Crystal & Symmetry & System & Theory & Remark & Result \\
\hline
reaction Rh(MeCp)(chd)* → Rh(cyclo[CH2CHCHCHCHCH])(MeCp)* + H* on Rh(111) precovered with 10.2 H per nm² & - & 1.57 nm² cell, chd: 1,3-cyclohexadiene & r2SCAN+rVV10//rev-vdW-DF2 & the same calculation in rev-vdW-DF2 missed its lab check on clean surfaces' barriers; any barrier to entering the layer is left out; the slab's lower magnetic state isn't used & energy of the activated complex relative to the reactant in the gas phase -0.82 eV \\
diamond cubic silicon & - & magnesium at an interstitial site (Mg_i), charge +1, spin 1/2, about Td symmetry, nucleus: Si with 4 Si at 2.36 Å, 4.73 Å from the atom with the most spin, mean of 4 alike & HSE06 & probably depends on the cell's size; sensitive to the k-mesh & spin density integrated over the atom's Voronoi cell 0.004 electrons; s-projected spin magnetization within the atom's PAW sphere 0.003 electrons \\
Ga-Zn-O in the amorphous phase (Ga:Zn at. ratio 1:2) & - & O atom (bonded to 1 Ga and 3 Zn; 3.78 Å from the defect) at an O vacancy holding two H (charge +2; as one H on metal and a hydroxyl; the missing O was bonded to 2 Ga and 1 Zn; nearest metals Ga at 1.9 Å, Ga at 1.9 Å, Ga at 2.9 Å, Zn at 3.0 Å and Zn at 3.3 Å) & r²SCAN & such values missed their lab check; a learned potential made the glass & NQCC C_Q for ¹⁷O 2.83 MHz; η_Q 0.69 \\
bare InP(110) & - & surface In atom (bonded to 3 P, and to O of the adsorbate; 0.3 Å below the adsorbate-free surface's top heavy atom) beside reacted RuO4 (split into O3Ru (on In and P) and O (on In and P)), coverage 0.68 per nm² & PBEsol ΔSCF on r2SCAN+rVV10 geometries & its lab check passed, but had no case like this; other products may be lower & ΔBE(In 3d5/2) vs. the substrate peak -0.10 eV \\
wurtzite aluminum nitride & P6_3mc & titanium–sulfur complex (TiAl–SN), charge +1, spin 1/2, about Cs symmetry, nucleus: Al with 4 N at 1.86 to 1.91 Å, 3.26 Å from the atom with the most spin, mean of 2 alike & HSE06 & the isotropic part lacks core polarization & aluminum-27 A-tensor principal value closest to zero 3.70 MHz; intermediate-magnitude principal component of A(²⁷Al) 4.36 MHz; largest-magnitude principal value of the ²⁷Al hyperfine tensor 6.30 MHz \\
the gas-phase reaction LaCp2(SH) → LaCp2 + SH & - & - & a collision-limit estimate on ωB97M(2)//PBE0-D3(BJ) & not checked against measurements & maximum possible log10 k∞ at 200 °C, k∞ in s⁻¹ -26.0; maximum possible log10 k∞ at 300 °C, k∞ in s⁻¹ -18.3; maximum possible log10 k∞ at 400 °C, k∞ in s⁻¹ -13.0 \\
a-In–Ga–Zn–O with cation ratio In:Ga:Zn = 3:1:1 & - & O atom (bonded to 1 In and 3 Ga; 2.52 Å from the defect) at an O vacancy (charge 0; the missing O was bonded to 1 In and 2 Ga; nearest metals In at 1.4 Å, Ga at 1.8 Å, Ga at 2.3 Å, In at 3.5 Å and In at 3.5 Å) & r²SCAN & not checked against measurements; a learned potential made the glass; it may ionize in a larger cell; with the core hole its sign may differ & initial-state O 1s core-level shift (CLS) from the mean O binding energy in the defect-free film 0.20 eV; defect-induced initial-state shift in the O 1s binding energy of the same atom 0.34 eV \\
β-gallium oxide & C2/m & zinc–chlorine complex (ZnGa–ClO), charge 0, on the O site with 3 Ga at 1.84 to 1.94 Å and the Ga site with 4 O at 1.84 to 1.87 Å & r²SCAN & - & Bader partial charge q on one gallium atom lying 4.2 Å from the defect center 1.89 e \\
CH2OH adsorbed on Ru(10-15) precovered with 2.2 tmm per nm² & - & 1.35 nm² cell, tmm: trimethylenemethane & rev-vdW-DF2 & the layer rearranges into a lower form than its reference; the search may have missed a lower arrangement of the layer & Bader charge on the adsorbate (net) -0.26 e; work function shift upon adsorption 0.03 eV; highest harmonic vibrational frequency of the adsorbate 3382 cm⁻¹ \\
monoclinic hafnium oxide & P2_1/c & silicon–silicon complex (SiHf–SiHf), net spin 1 μB at charge -1 and 0 μB at charge -2 & HSE06 & one charge is never the lowest (negative U); such energies were too low in their lab check & vertical photoionization energy for electron emission from charge state -2 2.29 eV \\
Si-terminated IrSi(011) (axes b < a < c) precovered with 10.2 F per nm² with one more adsorbed F atom & - & 1.57 nm² cell & rev-vdW-DF2 & the surface itself rearranges; the layer rearranges into a lower form than its reference; an adsorbed state may be short-lived; the layer has a lower arrangement that the search missed; the search may have missed a lower arrangement of the layer; may include a further rebuilding of the surface & nearest-neighbour F_ads–Si_surf distance 1.60 Å \\
bare θ-TaN(0001), ending in Ta & - & C atom (in C4H12NSi; bonded to 3 H and Si) of reacted SiMe3(NMe2) (split into C4H12NSi (on Ta), CH2 (on Ta) and H (on Ta)), coverage 1.12 per nm² & PBEsol ΔSCF on r2SCAN+rVV10 geometries & its lab check passed, but had no case like this; the surface is metastable, as it has a lower form; other products may be lower & C 1s BE (vs. E_F, one-point calibration to experiment) 284.07 eV \\
wurtzite gallium nitride & P6_3mc & silicon–calcium complex (SiGa–CaGa), in its lowest form at each charge & HSEsol & not checked against measurements & P_min (q = +1, E_F at VBM), lowest principal value of the elastic dipole tensor P_ij (P > 0 for expansion) 2.1 eV; second-largest principal value of the elastic dipole tensor P_ij at q = +1 with the Fermi level at the valence band edge (positive sign for expansion) 7.9 eV; largest principal elastic dipole component, q = +1, Fermi level referenced to and set at the VBM (positive sign for lattice dilation) 12.1 eV \\
hydroxylated α-Al2O3(0001), with 15.3 bridging OH per nm² & - & C atom (in C8H17Cu2N2; bonded to H, N and 2 C; one of 2 alike) of the adsorbed product of the step O-H* + [Cu(iPr-amd)]2 → O-Cu2(iPr-amd)* + HiPr-amd (iPr-amd = N,N'-diisopropylacetamidinato), coverage 0.73 per nm² & r2SCAN ΔSCF on r2SCAN+rVV10 geometries & not checked against measurements; the product may have lower forms & core-level C 1s binding-energy shift (relative to C bonded to H, N and 2 C in gaseous [Cu(iPr-amd)]2) -0.52 eV; initial-state part of the C 1s shift (relative to C bonded to H, N and 2 C in gaseous [Cu(iPr-amd)]2) 0.03 eV; final-state (screening) part of the C 1s shift (relative to C bonded to H, N and 2 C in gaseous [Cu(iPr-amd)]2) -0.55 eV \\
bare Ir(111) & - & W atom (in Cl4W; bonded to 4 Cl, and to 2 Ir of the surface) of the adsorbed product of the step WCl5 → WCl4* + Cl*, coverage 0.98 per nm² & r2SCAN ΔSCF on r2SCAN+rVV10 geometries & not checked against measurements; the product may have lower forms; about the mean of a spin-split line; less sure for a transition metal in a compound & W 4f7/2 BE shift from W with 6 bonded F neighbors in WF6 vapor (WF of the adsorbate-free surface added) -7.87 eV; initial-state W 4f7/2 binding energy shift (vs. W bound to 6 F in gaseous WF6, work function of the adsorbate-free surface added) -3.56 eV; final-state (FS) term of the W 4f7/2 CLS (ref. W bound to 6 F in WF6 gas, adsorbate-free surface WF added) -4.31 eV \\
the gas-phase abstraction Si(CH3)3(N(CH3)2) + CF3 → Si(CH2)(CH3)2(N(CH3)2) + CHF3 & - & - & ωB97X-D3(BJ) & - & doublet TS entropy relative to isolated reactants (T = 298 K, p = 1 bar) -152.1 J/(mol K); zero-point energy correction to the activation enthalpy from separated reactants (doublet pathway) -11.0 kJ mol⁻¹ \\